Simulation summary

crystal & space group & case & experiment & method & calculated band gap [eV] \\
\hline
Ge2NbTiY2 & P-4m2 & with the lattice vectors of Sc2TiNbGe2 & - & WC & 0.0 \\
β-Si3N4 & P63/m & - & Si3N4 (amorphous): band gap 5.0 eV (approximate value) & DD-r2SCANH & 7.0 \\
WMoPtAl & F-43m & on the lattice of WMoNiAl & - & HSE06 & 0.0 \\
AsClSe & P3m1 & 4 GPa & - & GLLB-SC & 1.7 \\